Calculations on As2 Rb1 Ta1 in #122 with PET-MAD-S 1.6 (machine-learned potential) yield a V/N of 35.1 Å³ per atom.